Q: What does GGA-PBEsol give for BeCdSSe (R3m) (remark: without LO-TO splitting)?
A: The maximum zone-center phonon frequency (no LO-TO splitting) is 582 cm^-1.

Task: estimate the GGA-PBEsol result for rock-salt SnSe.
Answer: a 5.941 Å, density 6.263 g/cc, mean NN distance 2.970 Å and mean separation ⟨d⟩ between tin and its 6 closest neighbors 2.970 Å
As measured, SnSe (Fm-3m) has a = 6.02 Å (cF8). As measured, SnSe (orthorhombic distorted rock salt, Pnma) has a density of 6.18 g/cm³ (300 K).

Q: What does PET-OMAD-S (machine-learned potential) give for ordered AlP0.75As0.25 (R3m)?
A: The G_VRH is 41.08 GPa, the Young's modulus (Voigt–Reuss–Hill average) is 105.0 GPa, the elastic modulus C11 is 142.4 GPa, the elastic modulus C12 is 52.13 GPa, the elastic modulus C13 is 42.71 GPa and the elastic modulus C33 is 151.1 GPa.

Task: estimate the GGA-PBEsol result for WGeTi (I4mm).
Answer: elastic-constant Debye temperature TD 409.2 K

Q: What does r²SCAN give for VTa2TiC4 (P4/mmm)?
A: The atomic volume is 10 Å3/atom.

Task: estimate the PET-OMat-S (machine-learned potential) result for BN (F-43m) (-1.5% uniaxial strain along [110]).
Answer: κl,avg (300 K) 808.6 W/(m K) and mean κ_lat of the monoisotopic crystal at room temperature 1670 W/(m K)
Experiment gives unstrained BN (cubic, F-43m) a thermal conductivity of 6 W/(cm K) (polycrystal).

Task: estimate the PET-OMat-S (machine-learned potential) result for Nb2HfCN2 (P-3m1).
Answer: ΔHf -1.1 eV per atom

Task: estimate the GGA-PBEsol result for BiAgBa (P63/mmc).
Answer: G_VRH 24.41 GPa, Young's modulus (Voigt–Reuss–Hill average) 60.75 GPa, elastic modulus C11 93.14 GPa, elastic modulus C12 36.53 GPa, elastic modulus C13 21.23 GPa and elastic modulus C33 43.87 GPa